Computed values

Compound, Space group, Functional, Remark, Alloy formation enthalpy from the R-3m parent compounds NaCoO2 and NaInO2 [meV atom⁻¹]
Na3InCo2O6, C2/m, LDA+U, doubtful: it includes the strain energy of another functional's geometry, 60.78